DFT results

## OZn (#186), Sn substituting for Zn at a mixed (a+c) threading dislocation, Burgers vector b = 1/3⟨11-23⟩, ξ ∥ [0001], glide plane (1-100), most stable core structure found, defect spacing of 10.4 Å along the dislocation line
HSE06 on r²SCAN geometries results
remark: the same calculation in r2SCAN missed its lab check in Si; may not be converged with the cell's size
binding energy to the dislocation in charge state +2 (positive = attractive): 1.26 eV

## HCHO(ads) → HCO(ads) + H(ads) on Me-amd-precovered (3.1 nm⁻²) Ru(0001), 1.59 nm² cell, Me-amd: N,N'-dimethylacetamidinate
RPBE//rev-vdW-DF2 results
remark: the clean surface's cell may differ in width
transition-state energy relative to that on the clean surface, both referenced to the gas phase: 0.51 eV